According to HSE06@PBE, CsBaBr3 (Pnma) (constrained to the CsSrBr3 lattice) has a calculated band gap of 5.88 eV.
At the PBEsol level, Cd2SnGeO6 (R3) shows a hole mass (harmonic mean over directions) of 1.998 m_e.
At the PET-MAD-S 1.6 (machine-learned potential) level, W2SSe3 (P3m1) (remark: doubtful: it includes the strain energy of another functional's geometry) shows an energy of formation of -0.67 eV per atom.
According to PBE, CuCd4P3 (P-6m2) (at 1 GPa) has a density of states within about 0.2 eV of the Fermi level of 0.308 states/eV per atom.
Experiment gives LiBr (Fm-3m) at ambient pressure a density of 3.46 g/cm³ (theoretical density). Experiment gives LiBr (rock-salt, Fm-3m) at ambient pressure a = 5.5 Å (powder X-ray diffraction). At the PBEsol level, rock-salt LiBr (P = 20 GPa) shows a lattice constant a of 4.843 Å, a density of 5.077 g/cm³, a mean distance to the nearest neighbour of 2.422 Å, a shortest distance from Li to its first shell of neighbours of 2.422 Å, a longest distance from Li to its first shell of neighbours of 2.422 Å and a change in volume of -28.25 %.
At the HSE06@PBE level, Hf3ZrSe8 (Pmm2) shows a calculated band gap of 1.06 eV.
According to PBEsol, BaPbHf2O6 (P4/mmm) (at 7.5 GPa) has a change in volume of -3.904 %.
At the PBEsol level, Co2ZrSi2 (I4/mmm) ((001) biaxial strain, ε∥ = +2%, ε⊥ = 0) shows a density of states within about 0.2 eV of the Fermi level of 0.596 states/eV per atom, an energy relative to the unstrained cell of 14.20 meV/atom and a mean in-plane stress, positive in tension of 8.230 GPa.